Q: What does r²SCAN broken-symmetry total energies give for the OV⁰ defect in cubic SiC strained by (−1, −1, 0)% with isotopic abundances of 1.13% for ¹³C and 0.5% for ²⁹Si?
A: The E_S − E_T is 0.20 eV.

Q: What does r²SCAN energies of spin-polarised determinants give for OV⁰ in 3C-SiC with cap Ge and back C at (−0.1, −1.5, +2)% strain?
A: The E_S − E_T is 0.11 eV.

Task: estimate the r²SCAN energies of spin-polarised determinants result for diamond NV⁻ (side Si, strain ε = (+1, +1, +0.5)%).
Answer: E_S − E_T 0.16 eV